We ran rev-vdW-DF2 on r²SCAN+rVV10 geometries on the reaction W-O + H2S → W-SH + H-O of one molecule with one W-O bond in amorphous WO3 (at one 1.94 Å bond picked for a low transition state, with the attacked W bonded to 5 O, and the leaving O to 2 W at an angle of 105° to the bond) (remark: the same calculation in r2SCAN+rVV10 missed its lab check on reaction energies; a learned potential made the glass; other bonds change too; its cells are open ones, with large voids; the search is unsure in glasses with a metal; the attacked bond doesn't fully break; counted from a lower form of the glass) and found that its reaction energy (from the free gas and the empty glass, negative if favourable) is -0.69 eV.
When a silicon dopant on an yttrium site next to a nitrogen dopant on an oxygen site in cubic Y2O3 (Ia-3, #206) (charge +1, C1 symmetry, local vibrational mode: the 4th highest of 5) is calculated with r2SCAN (remark: its lab check passed, but had no case like this), the harmonic wavenumber is 710 cm-1, the harmonic wavenumber (³⁰Si in place of ²⁸Si at the defect's Si) is 707 cm-1, the harmonic wavenumber (¹⁵N in place of ¹⁴N at the defect's N) is 700 cm-1 and the harmonic wavenumber (¹⁸O in place of ¹⁶O at an O 1.69 Å from the defect's Si) is 695 cm-1.